Computed values

Q: What does MS-PBEl give for the point defect Ge_{Si} (site 3 of 3) in Fe8 Mn3 Si5 (Pm3̄m) (x_Ge = 10%)?
A: The density of states within about 0.4 eV of the Fermi energy is 0.513 states/eV per atom, the spin polarisation of the electronic states near the Fermi level is 97.13 %, the total spin magnetic moment of the cell is 18 Bohr magnetons and the largest on-site spin moment is 2.793 Bohr magnetons.

Task: estimate the HISS result for Cd1 Mg1 S1 Se1 (Cm).
Answer: theoretical bandgap 3.04 eV

Q: What does r2SCAN+SOC give for Ge1 S2 Sc6 Te3 (C2) (remark: doubtful: it includes the strain energy of another functional's geometry)?
A: The ΔHf is -1.52 eV atom⁻¹.

Q: What does r2SCAN+D3(BJ) give for the point defect Si_{Ga} (next to 1 Ga and 3 Se) in Ga2 In2 Se3 Te1 (P1) (1/8 substitution)?
A: The lattice constant a is 3.982 angstrom, the b-axis length is 6.935 angstrom, the c-axis length is 8.567 angstrom, the ⟨dNN⟩ (dopant site, 4-fold coordination) is 2.389 angstrom and the change in cell volume per atom is -0.149 %.

Q: What does PET-OMAD-S (machine-learned potential) give for the point defect Ga_{Si} in In1 La2 Si2 (P4/mbm) (1/12 substitution)?
A: The substitution energy is 0.10 eV.

Task: estimate the optB86b-vdW result for Hg2 Mg1 S3 (Imm2).
Answer: electron effective mass m* 0.09 m_e

Q: What does GGA-PBEsol give for a neutral Ni vacancy (site 2 of 7) in CoNi14Cu (Amm2) (48-atom cell)?
A: The density of states within about 0.4 eV of the Fermi energy is 1.469 states/eV per atom, the spin polarisation of the electronic states near the Fermi level is -65.23 %, the total spin magnetic moment of the cell is 30.21 Bohr magnetons and the largest on-site spin moment is 1.784 Bohr magnetons.

Q: What does rev-vdW-DF2 give for Co1 O6 Te2 Zn1 (P2₁/c) (remark: doubtful: it includes the strain energy of another functional's geometry)?
A: The ΔHf is -1.14 eV atom⁻¹.

Q: What does DSH give for the neutral point defect Vac_{O} (site 1 of 2) in Ca2 O3 Zn1 (Immm) (30 atoms per supercell)?
A: The theoretical largest gap near EF is 2.767 eV and the theoretical E_LUMO − E_HOMO is 2.462 eV.

Task: estimate the LDA result for the neutral point defect Vac_{Y} (site 2 of 2) in In1 N4 Sc1 Y2 (Pmm2) (32 atoms per supercell) (remark: doubtful: the moment doesn't fit the electron count, so bands are partly filled on this k-mesh).
Answer: theoretical largest gap near EF 1.250 eV and theoretical E_LUMO − E_HOMO 0.000 eV

Q: What does r2SCAN+D3(BJ) give for the point defect K_{Sr} in O6 Sr1 V2 (C2/m) (1/6 substitution)?
A: The total spin magnetic moment of the cell is 1 Bohr magnetons and the largest on-site spin moment is 0.201 Bohr magnetons.

Q: What does r2SCAN+rVV10 give for the (100) surface of CaCo2SiP (I4mm) (7.6 Å film)?
A: The WF is 4.25 eV.

Q: What does LDA give for a thin (101̄0)-oriented layer of Cd2 Mg1 S3 (film thickness ~10 Å, {211}-oriented with respect to the parent cubic axes, Zn in place of the outermost Cd)?
A: The ionization energy is 5.94 eV.

Task: estimate the MN12-SX result for Mg4Zn4TeSe7 (Pm).
Answer: theoretical bandgap 2.82 eV

Task: estimate the GGA-PBEsol result for the Co5 Cu1 (112̄0) surface (P6̄m2) (7.4 Å thick film).
Answer: surface energy per unit area 2.79 J/m²

Q: What does LDA give for the point defect Cd_{In} in Ga1 In1 P2 (R3̄m) (1/8 substitution) (remark: doubtful: the moment doesn't fit the electron count, so bands are partly filled on this k-mesh)?
A: The total spin magnetic moment of the cell is 0.534 Bohr magnetons and the largest on-site spin moment is 0.039 Bohr magnetons.